DFT results

According to HSE06 hybrid DFT, ordered InAs0.375Sb0.625 (P-1, #2) has an E_form of -0.02 eV per atom.
According to optB88-vdW, Bi_Sb in magnesium copper antimonide MgCuSb (Pnma, #62) (1 in 16) has a near-Fermi-level density of states (DOS, window half-width ≈ 0.4 eV) of 0.141 states/eV per atom.
According to r2SCAN meta-GGA, La3Ru2 (R-3c) has a near-Fermi-level density of states (DOS, window half-width ≈ 0.4 eV) of 0.600 states/eV per atom.
At the DFT (PBEsol) level, Al_Ni in Mn-Ni-Sn compound MnNiSn (F-43m, #216) (1 in 8) shows an a-axis lattice constant of 5.847 angstrom, a doped-site bond distance d_avg, averaged over the 8 nearest neighbours of 2.666 angstrom and a ΔV_atom/V_atom of 3.338 %.
At the SevenNet-l3i5 (machine-learned potential) level, Zn_Ni (site 1 of 3) in Fe-Pt-Ni compound Fe4PtNi3 (P4/mmm, #123) (1 in 12) shows a substitution energy E_sub of -0.18 eV.
According to r2SCAN+rVV10, P_Se (site 3 of 5) in NbSe5Te3W3 (P3m1, #156) (1 in 15) has a substitution energy E_sub of 1.17 eV.
At the HSE12 level, the (010) face of ordered NbNiGe0.5Si0.5 (Pmc2_1, #26) (7.1 Å film) shows a near-Fermi-level density of states (DOS, window half-width ≈ 0.2 eV) of 0.454 states/eV per atom.
According to HSE06 hybrid DFT, the Pt-Ni-Co compound Pt4NiCo5 (Cmmm, #65) has a near-Fermi-level density of states (DOS, window half-width ≈ 0.4 eV) of 0.281 states/eV per atom, a spin polarization near the Fermi level of -31.43 % and a largest atomic spin magnetic moment of 2.434 μ_B.
At the WC level, the (11-20) surface of SrAgCu (P-6m2) (13.4 Å film) shows a near-Fermi-level density of states (DOS, window half-width ≈ 0.2 eV) of 0.385 states/eV per atom.
According to HSE06 hybrid DFT, the magnesium scandium sulfide MgScS2 (R-3m, #166) has a near-Fermi-level density of states (DOS, window half-width ≈ 0.2 eV) of 0.338 states/eV per atom and a mean Fermi speed of 5.709 10⁵ m/s.
At the DFT-LDA level, the (010) surface of Ga3Al2PAs4 (Cm) (6.0 Å film) shows an ionization potential of 5.47 eV.
At the HISS level, neutral La_i in calcium lanthanum nickel germanide CaLaNi4Ge2 (P-6m2, #187) (32-atom cell) shows a near-Fermi-level density of states (DOS, window half-width ≈ 0.4 eV) of 0.485 states/eV per atom.
According to HSE03, the (010) face of ordered Rb0.2Na0.8I (C2/m, #12) (6.9 Å film) has a CBM depth below vacuum of 2.13 eV.
At the r2SCAN meta-GGA level, a free-standing 2D crystal of hafnium titanium tin sulfide HfTiSnS6 (Cm, #8) (1 layer) shows an ionization potential of 6.75 eV.
According to DFT-LDA, neutral V_Ti (site 3 of 5) in BaTi5O11 (barium pentatitanate) (P2_1/c, #14) (68-atom cell) has a net spin magnetic moment per cell of 1.994 μ_B and a largest atomic spin magnetic moment of 0.630 μ_B.
At the HSE06 hybrid DFT level, a neutral Sb interstitial in Hf2ZrNi4Sb4 (I-42m) (33-atom cell, from the pure elements) (remark: doubtful: it includes the strain energy of another functional's geometry) shows a defect formation enthalpy ΔH_f of 2.09 eV.
According to MACE-MPA-0+D3(BJ) (machine-learned potential), a sheet of SiAsS (P-1) (4 layers) has a cleaving energy of 0.29 J/m².
At the r2SCAN-L level, NbWS4 (P1) shows a near-Fermi-level density of states (DOS, window half-width ≈ 0.4 eV) of 0.458 states/eV per atom.
According to r2SCAN+D3(BJ), As_Se (next to 1 V and 2 Zr) in zirconium vanadium selenide ZrVSe4 (P2/m, #10) (6.25% As) has an a-axis lattice constant of 6.029 angstrom, a length of lattice vector b of 3.597 angstrom, a unit cell dimension c of 6.245 angstrom, a doped-site bond distance d_avg, averaged over the 3 nearest neighbours of 2.619 angstrom and a ΔV_atom/V_atom of -0.763 %.
At the MACE-MPA-0 (machine-learned potential) level, As_Te (next to 4 Pb and 2 Sn) in Pb3Se2SnTe2 (P1, #1) (1 in 8) shows a substitution energy E_sub of 0.94 eV.
At the r2SCAN meta-GGA level, a neutral H interstitial in TiAl5 (Cmmm) (36-atom cell, Al-rich) shows a defect formation enthalpy ΔH_f of 0.50 eV.
According to HISS, alpha-Ta5Si3 (I4/mcm) has a near-Fermi-level density of states (DOS, window half-width ≈ 0.4 eV) of 0.272 states/eV per atom.
According to DFT-LDA, the (110) face of W-Mn-Al compound WMn2Al (Fm-3m, #225) (6.2 Å film) has a net magnetization of 0.58 Bohr magnetons per atom.
At the r2SCAN+SOC level, Ag_Pd in Y-Pd-Al compound YPdAl5 (P4/mmm, #123) (1 in 4) shows a near-Fermi-level density of states (DOS, window half-width ≈ 0.4 eV) of 0.295 states/eV per atom.
According to r2SCAN meta-GGA, neutral Zn_Si in Ag2SiTe4Zn (I-42m, #121) (32-atom cell, from the pure elements) has a defect formation enthalpy ΔH_f of -0.39 eV.
According to DFT (PBEsol), ordered HfTe1.5Se2.5 (Pm, #6) has a bulk elastic modulus of 32 GPa.
At the HISS+SOC level, the (100) face of BaBiFS2 (P4/nmm, #129) (6.3 Å film) (remark: doubtful: it includes the strain energy of another functional's geometry) shows a surface energy γ of 0.67 J/m².
According to DFT (PBEsol), the (100) face of Ni-Au compound NiAu (P4/nmm, #129) (11.3 Å film) has a near-Fermi-level density of states (DOS, window half-width ≈ 0.2 eV) of 1.283 states/eV per atom, a spin polarization near the Fermi level of -68.38 % and a largest atomic spin magnetic moment of 0.690 μ_B.
At the DFT (PBEsol) level, In2Ga2AlN5 (C2) shows a hole effective mass (harmonic mean over directions) of 0.307 m0, a G_H of 82.73 GPa, a Hill-averaged Young's modulus of 213.1 GPa, a Voigt-Reuss-Hill Poisson ratio ν_VRH of 0.288 and an empirical Vickers hardness estimate of 12.49 GPa.
According to MACE-MPA-0 (machine-learned potential), Se_Sb in sodium beryllium antimonide NaBeSb (P6_3/mmc, #194) (1 in 8) has a substitution energy E_sub of -0.76 eV.
According to DFT (PBEsol), Sn_Al in Mg-Zn-Al compound Mg6ZnAl (P-6m2, #187) (1 in 6) has a near-Fermi-level density of states (DOS, window half-width ≈ 0.4 eV) of 0.386 states/eV per atom.
At the DFT-LDA level, ZrFeSb (P63mc) shows a net magnetization of 0.31 Bohr magnetons per atom.